Calculated properties

RPBE//rev-vdW-DF2 run on reaction Ru(CH3C(O)CHC(CH2)O)(acac)2* → Ru(acac)2* + CH3C(O)CHC(CH2)O* on Ru(0001) precovered with 15.7 Si per nm², 1.59 nm² cell, acac: acetylacetonate (remark: this method puts whole depositions too far uphill; the search may have missed a lower arrangement of the layer) finished: reaction energy with each species adsorbed separately = -3.15 eV
optB88-vdW//rev-vdW-DF2 run on the reaction H2* + O* → OH* + H* on Si-terminated hexagonal MoSi2(10-11) (remark: not checked against measurements) finished: reaction energy with each species adsorbed separately = -0.47 eV
r2SCAN+rVV10//rev-vdW-DF2 run on dissociation of adsorbed CH3C(C)CH into adsorbed CH3C(C)C and H on Ni(111) (remark: not checked against measurements) finished: reaction energy with each species adsorbed separately = 0.10 eV
r2SCAN+rVV10//rev-vdW-DF2 run on elementary step SiH3Cl* + * → SiH2Cl* + H* on tetragonal WSi2(112) with Si termination (remark: not checked against measurements) finished: reaction energy with each species adsorbed separately = -1.35 eV
ωB97M-V//r2SCAN+rVV10 run on hydroxylated m-ZrO2(-111), bridging OH coverage 4.5 nm⁻², reaction [C2H5O]* + Hf(NMe2)4 → NMe2* + [C2H5O]Hf(NMe2)3 (Hf(NMe2)4 = tetrakis(dimethylamido)hafnium) at a full inhibitor layer of ethanol (bound by EtOH + OH* → C2H5O* + H2O; 4.5 per nm²), less one molecule per cell,, 1.33 nm² supercell (remark: not checked against measurements) finished: overall energy change of reaction from isolated reactants to isolated products = 2.11 eV
optB88-vdW//r2SCAN+rVV10 run on bare molybdenum(110), reaction SiMe3(NHSiMe3) → SiMe3* + NHSiMe3* (SiMe3(NHSiMe3) = hexamethyldisilazane), 1.12 nm² supercell (remark: not checked against measurements) finished: reaction energy to the adsorbed products, relative to the separated reactants = -2.11 eV
RPBE//rev-vdW-DF2 run on Ti(NH)F* dissociation to Ti(NH)* + F* on the TiN(100) surface exposing both N and Ti (remark: this method puts whole depositions too far uphill) finished: reaction energy with each species adsorbed separately = 1.32 eV
r2SCAN+rVV10 run on β-Si3N4(0001) (θ_F = 6.0 nm⁻², θ_NH = 6.0 nm⁻²), etch step (*N)SiF3 + *Si-F → *N-*Si + SiF4(g), where the two that stay were already bonded before the step (SiF4 leaving, with a neighbour's F; once the site has reacted with 2 HF), 1.50 nm² surface cell (remark: this method missed its lab check on desorption) finished: energy of reaction with the products at infinite separation = 3.19 eV
rev-vdW-DF2 run on dissociation of adsorbed CF2O into adsorbed CFO and F on Co(0001) (remark: not checked against measurements) finished: reaction energy with each species adsorbed separately = -0.99 eV
HSE06-D3(BJ)//r2SCAN+rVV10 run on otherwise H-saturated Si(110), reaction SbCl3(g) → SbCl2* + Cl* (dissociative adsorption) at two bonded surface atoms (bare Si and bare Si), 1.25 nm² surface cell (remark: not checked against measurements) finished: reaction energy from separated reactants to product = -3.17 eV
optB88-vdW//r2SCAN+rVV10 run on non-crystalline TiO2 with 4.1 surface OH groups per square nanometer, reaction [C4H9O3P]H* + MoCl5 → [C4H9O3P]MoCl4* + HCl at a full inhibitor layer of butylphosphonic acid (bound by BuPO3H2 + OH* → PC4H10O3* + H2O; 3.4 per nm²), 1.46 nm² supercell (remark: not checked against measurements; one patch of a glass that a learned potential made) finished: overall energy change of reaction from isolated reactants to isolated products = 0.15 eV
r2SCAN+rVV10 run on Si0.5Ge0.5(100)-(2×1), with one F on each dimer atom, etch step (*Ge)2(*GeF)SiF + F(g) → (*Ge)2SiF2 + *GeF• (F• breaking the Si-Ge dimer bond, from the Si side), at a site where one Si atom starts bonded to F at 1.59, Ge at 2.38, Ge at 2.39, Ge at 2.46 Å, 1.22 nm² cell (remark: not checked against measurements; one random arrangement of the alloy) finished: reaction energy relative to the separated reactants = -4.49 eV